DFT results

Calculations on the reaction O-H* + SiH2Me2 → O-SiHMe2* + H2 (first ligand exchange) on a-SiO2 (4.1 OH/nm²) (lateral cell size 1.45 nm²) with rev-vdW-DF2//r²SCAN+rVV10 (remark: r2SCAN+rVV10 missed its lab check on barriers; one patch of a glass that a learned potential made) yield an activation energy E_a measured from the adsorbed state of 1.49 eV, a transition state energy E_TS referenced to the non-interacting reactants of 0.88 eV, an E(TS) − E(adsorbed products) of 2.20 eV and an overall barrier for reaction and desorption, taken as the largest uphill energy difference from any earlier to any later state of 1.49 eV. Calculations on the etch step (*Ge)3GeCl + HCl(g) → (*Ge)2GeCl2 + *GeH (HCl breaking the Ge-Ge back bond) on Ge(111) with one Cl bonded to every outermost Ge atom (A = 1.25 nm² per surface cell) with HSE06-D3(BJ)//r²SCAN+rVV10 (remark: r2SCAN+rVV10 missed its lab check on barriers) yield an E_a from the adsorbed state of 2.67 eV, an apparent activation barrier relative to the separated reactants of 2.51 eV, an E_b,rev of 1.31 eV and a largest cumulative energy rise between any state and a later one on the reaction pathway of 2.67 eV. With RPBE//r²SCAN+rVV10, we obtain for the reaction SiHCl3(g) + H* → SiHCl2* + HCl(g) (exchange with a surface group; the two bonds swap partners) at a surface Si atom on H:Si(111) surface (lateral cell size 1.15 nm²) (remark: not checked against measurements) an activation energy E_a measured from the adsorbed state of 2.59 eV, a transition state energy E_TS referenced to the non-interacting reactants of 2.73 eV, an E(TS) − E(adsorbed products) of 1.72 eV and an overall barrier for reaction and desorption, taken as the largest uphill energy difference from any earlier to any later state of 2.73 eV. Calculations on the reaction Ru(cymene)(chd) → RuC16H20* + H* + H* (in which further bonds part too; Ru(cymene)(chd) = (1,3-cyclohexadiene)(p-cymene)ruthenium) on clean (110) surface of tungsten (slab cell with a surface area of 1.13 nm²) with rev-vdW-DF2//r²SCAN+rVV10 (remark: r2SCAN+rVV10 missed its lab check on barriers; crowded by its periodic images; from a constrained structure, not a true saddle; the adsorbed molecule has a nearly broken bond) yield an activation barrier relative to the adsorbed state of 0.78 eV. Calculations on the reaction H* + H* → H2(g) (recombinative desorption) at neighbouring atoms of two dimers in one row (Si-H and Si-H) on H-covered Si0.75Ge0.25(001)-2×1, coherently strained to Si (−1.0% in-plane strain) (lateral cell area of 2.36 nm²) with r²SCAN+rVV10 (remark: this method missed its lab check on barriers; one random arrangement of the alloy) yield a ΔE‡ of 2.35 eV, a reverse activation barrier measured from the adsorbed final state of 0.05 eV and an energetic span of the reaction path, desorption included (largest rise from any state to a later one) of 2.35 eV. With HSE06-D3(BJ)//r²SCAN+rVV10, we obtain for the reaction SiMe2(tBu)(NMe2) → SiMe2(tBu)* + NMe2* (SiMe2(tBu)(NMe2) = (tert-butyl)(dimethylamino)dimethylsilane) on a-Al2O3 (7.2 OH/nm²) (slab cell with a surface area of 1.11 nm²) (remark: r2SCAN+rVV10 missed its lab check on barriers; a lower path may exist; one patch of a glass that a learned potential made; other bonds change too; the slab has a lower form) an activation barrier relative to the adsorbed state of 2.25 eV and a ΔE_TS (vs. separated reactants) of 1.09 eV. Calculations on the reaction InMe3 → InMe2* + Me* (dissociative adsorption) on bare β-Si3N4(0001) (1.50 nm² cell) with r²SCAN+rVV10 (remark: this method missed its lab check on barriers; no saddle was found) yield an activation barrier (from the start of the path) of 0.00 eV. With optB88-vdW//r²SCAN+rVV10, we obtain for the reaction O-H* + HfCpCl3 → O-HfCl3* + CpH (HfCpCl3 = trichloro(cyclopentadienyl)hafnium) on amorphous MoO3 with an OH density of 4.1 nm⁻², as a model of native Mo oxide (slab cell with a surface area of 1.46 nm²) (remark: r2SCAN+rVV10 missed its lab check on barriers; one patch of a glass that a learned potential made) an activation barrier relative to the adsorbed state of 1.45 eV and a ΔE_TS (vs. separated reactants) of 0.24 eV. Calculations on the etch step Br2(g) → Br (on 1 Hf) + Br (on 2 Hf and 1 O) (Br2 breaking its Br-Br bond) on bare a-HfO2 (A = 1.19 nm² per surface cell) with HSE06-D3(BJ)//r²SCAN+rVV10 (remark: not checked against measurements; a lower path may exist; one patch of a glass that a learned potential made) yield an energy barrier from the start of the reaction path of 0.07 eV, an apparent activation barrier relative to the separated reactants of -0.99 eV, an E_b,rev of 0.25 eV and a largest cumulative energy rise between any state and a later one on the reaction pathway of 0.07 eV. Calculations on the reaction SiH2* → Si* + H2(g) (elimination from an adsorbed fragment; the group's H leaves with one of its own H atoms) bridging neighbouring atoms of two dimers in one row (Ge and Ge) on otherwise H-covered Si(001)-2×1, with its top layer of Ge (2.36 nm² cell) with r²SCAN+rVV10 (remark: not checked against measurements) yield a ΔE‡ of 1.99 eV and a reverse activation barrier measured from the adsorbed final state of 0.78 eV. Calculations on the reaction Sc (adatom) + Ga (top layer) → Sc (top layer) + Ga (adatom) (an adatom's exchange into the top layer) on clean (10-10) face of GaN (lateral cell area of 1.32 nm²) with RPBE//r²SCAN+rVV10 (remark: not checked against measurements) yield a ΔE‡ of 0.39 eV and an energy barrier of the reverse step of 2.00 eV. Calculations on the reaction Si-O + H2O → Si-OH + H-O of one molecule with one Si-O bond in amorphous Hf2Si2O5N2 (mean over 3 typical bonds) with PBE0-D3(BJ) on r²SCAN+rVV10 geometries (remark: barely checked against measurements; a learned potential made the glass; probably about 0.2 eV too low, to judge by coupled cluster on molecules; the search is unsure in glasses with a metal; at some sites the attacked bond doesn't fully break; a higher saddle may lie on the way; includes the molecule's move from another atom, where it may react more easily; at some sites a higher saddle may lie on the way) yield a transition-state energy above the molecule's lowest state beside the bond of 2.07 eV. Calculations on the reaction PH3(g) → PH2* + H* (dissociative adsorption; PH2 goes to the Si atom and H to the C atom) at two bonded surface atoms (bare Si and bare C) on otherwise H-covered 4H-SiC(11-20) (1.07 nm² cell) with HSE06-D3(BJ)//r²SCAN+rVV10 (remark: r2SCAN+rVV10 missed its lab check on barriers) yield an E_a from the adsorbed state of 0.60 eV, a relative energy of the transition state (zero = separated reactants) of -0.48 eV and an energy barrier of the reverse step of 2.77 eV. With rev-vdW-DF2//r²SCAN+rVV10, we obtain for the etch step *Zr + *OH + HF(g) → *Zr-F + H2O(g) (HF turning OH into H2O; once the site has reacted with 1 HF) on bare (001) surface of monoclinic ZrO2 (A = 1.07 nm² per surface cell) (remark: not checked against measurements; a barrierless path may exist; a lower path may exist; the surface is metastable, as it has a lower form) an E_a from the adsorbed state of 0.58 eV, an apparent activation barrier relative to the separated reactants of -0.17 eV and a reverse reaction barrier with the products still adsorbed of 0.73 eV. With HSE06-D3(BJ)//r²SCAN+rVV10, we obtain for the reaction SiH2* → SiH* + H* (decomposition of an adsorbed fragment; the group's H moves to a surface Si atom that is bonded to its site) bridging neighbouring atoms of two dimers in one row (Si and Si) on otherwise bare Si(001)-2×1 with one P atom in the nearest like top site that isn't bonded to the site (lateral cell area of 2.36 nm²) (remark: r2SCAN+rVV10 missed its lab check on barriers) a ΔE‡ of 1.14 eV. With r²SCAN+rVV10, we obtain for the reaction MoO2Cl2 → MoO2Cl* + Cl* on native oxide of tungsten, modeled as amorphous WO3 with 4.1 OH per nm² (slab cell with a surface area of 1.46 nm²) (remark: this method missed its lab check on barriers; one patch of a glass that a learned potential made; the saddle may be that of another motion) an activation barrier relative to the adsorbed state of 0.32 eV and a ΔE_TS (vs. separated reactants) of -0.44 eV.